Within CHGNet 0.3.0 (machine-learned potential), Cd<sub>3</sub>Zn<sub>3</sub>SeTe<sub>5</sub> in P2/m, monoclinic (P = 4.5 GPa) is found to have an atomic volume of 23.9 Å³ per atom.

RbKCdO<sub>2</sub> in I4mm, tetragonal was studied in r²SCAN, where its formation energy per atom equals -1.22 eV per atom.

Within MACE-MPA-0 (machine-learned potential), TiVAl in I4mm, tetragonal is found to have a formation energy per atom of -0.19 eV per atom.

AlB2-type ZrB<sub>2</sub> (-3% strain applied along the [1-100] axis) was studied in SOGGA, where its density of states N(E) averaged over approximately E<sub>F</sub> ± 0.2 eV equals 0.098 states/eV per atom, its ΔE vs. the undeformed cell equals 16.77 meV per atom and its uniaxial stress (tension positive) equals -18.11 GPa.

Within r2SCAN+D3(BJ), NbWSe<sub>4</sub> in Pm, monoclinic is found to have a compression modulus of 51 GPa.

MgPbP<sub>2</sub> in I-42d, tetragonal (uniaxial strain ∥ [001]: +2.4%, transverse dimensions constant) was studied in HSE, where its mean nearest-neighbour (NN) spacing equals 2.580 angstrom, its min. Pb–1NN distance equals 2.619 angstrom and its maximum distance from Pb to its first-shell neighbors equals 2.619 angstrom.

Within r²SCAN, LaLu2TaO7 in Cmcm is found to have an a-axis length of 7.480 angstrom, a unit-cell edge length b of 10.47 angstrom, a c-axis lattice parameter of 7.533 angstrom, a mass density of 8.805 g/cm^3, a mean nearest-neighbour (NN) spacing of 2.086 angstrom and a min. Ta–1NN distance of 1.982 angstrom.

Ba<sub>3</sub>Sc<sub>2</sub>HfO<sub>9</sub> in P-3m1, trigonal (+1% biaxial strain in (0001), no Poisson relaxation) was studied in r²SCAN, where its density of states N(E) averaged over approximately E<sub>F</sub> ± 0.4 eV equals 0.806 states/eV per atom, its ΔE vs. the undeformed cell equals 2.479 meV per atom and its mean in-plane stress σ<sub>∥</sub> (positive = tensile) equals 3.070 GPa.